Calculations on Nd4Hf3O12 (R-3) (temperature: 300) with Boltzmann equation in PET-OMat, on a structure that the potential relaxed and DFT didn't yield a fractional contribution of the wave-like channel to κ_ph at room temperature from the BTE using a machine-learning potential (MLP) of 26.86 %, a Γ_4ph/Γ_total of heat-carrying modes (300 K, BTE, ML potential) of 13.9 %, a phonon mean free path at 50% cumulative lattice thermal conductivity at room temperature (BTE, machine-learning potential) of 8.6 nm, a BTE-calculated a-axis lattice thermal conductivity κ_L at room temperature using a machine learning potential (MLP) of 2.72 W/m·K, a MLIP-based phonon thermal conductivity in the b direction at room temperature from Boltzmann transport theory of 2.72 W/m·K and a c-axis κ_lat at room temperature from Boltzmann transport with a machine-learned force field of 1.66 W/m·K. With Boltzmann equation in PET-MAD, on a structure that the potential relaxed and DFT didn't, we obtain for TlNi3ScHf3Te8 (P3m1) (temperature: 300) a fractional contribution of the wave-like channel to κ_ph at room temperature from the BTE using a machine-learning potential (MLP) of 9.68 %, a Γ_4ph/Γ_total of heat-carrying modes (300 K, BTE, ML potential) of 8.3 %, a phonon mean free path at 50% cumulative lattice thermal conductivity at room temperature (BTE, machine-learning potential) of 22.3 nm, a BTE-calculated a-axis lattice thermal conductivity κ_L at room temperature using a machine learning potential (MLP) of 1.17 W/m·K, a MLIP-based phonon thermal conductivity in the b direction at room temperature from Boltzmann transport theory of 1.17 W/m·K and a c-axis κ_lat at room temperature from Boltzmann transport with a machine-learned force field of 0.12 W/m·K. Calculations on PbAl2O4 (Ama2) (temperature: 300) with Boltzmann equation in PET-MAD, on a structure that the potential relaxed and DFT didn't yield a fractional contribution of the wave-like channel to κ_ph at room temperature from the BTE using a machine-learning potential (MLP) of 15.26 %, a Γ_4ph/Γ_total of heat-carrying modes (300 K, BTE, ML potential) of 17.9 %, a phonon mean free path at 50% cumulative lattice thermal conductivity at room temperature (BTE, machine-learning potential) of 2.9 nm, a BTE-calculated a-axis lattice thermal conductivity κ_L at room temperature using a machine learning potential (MLP) of 1.99 W/m·K, a MLIP-based phonon thermal conductivity in the b direction at room temperature from Boltzmann transport theory of 3.13 W/m·K and a c-axis κ_lat at room temperature from Boltzmann transport with a machine-learned force field of 2.04 W/m·K. With Boltzmann equation in PET-MAD, on a structure that the potential relaxed and DFT didn't, we obtain for BiAu3O6 (C2/m) (temperature: 300) a fractional contribution of the wave-like channel to κ_ph at room temperature from the BTE using a machine-learning potential (MLP) of 5.57 %, a Γ_4ph/Γ_total of heat-carrying modes (300 K, BTE, ML potential) of 11.1 %, a phonon mean free path at 50% cumulative lattice thermal conductivity at room temperature (BTE, machine-learning potential) of 29.4 nm, a BTE-calculated a-axis lattice thermal conductivity κ_L at room temperature using a machine learning potential (MLP) of 4.74 W/m·K, a MLIP-based phonon thermal conductivity in the b direction at room temperature from Boltzmann transport theory of 6.52 W/m·K and a c-axis κ_lat at room temperature from Boltzmann transport with a machine-learned force field of 3.03 W/m·K.